Calculated properties

crystal, symmetry, case, method, energy difference ΔE with respect to the unstrained lattice [meV per atom], "average in-plane normal stress (+ tensile, − compressive) [GPa]"
Hf5S6Te4, #156, "(0001) biaxial strain, ε = +0.75%", r2SCAN+D3(BJ), 0.914, 0.924